DFT results

formula; symmetry; functional; energy of mixing ΔE_mix (reference states: GaAl5As6 and GaAl5P6, both in space group C2/m) [meV atom⁻¹]
Al5As2GaP4; Cm; GFN1-xTB (tight binding); -35.98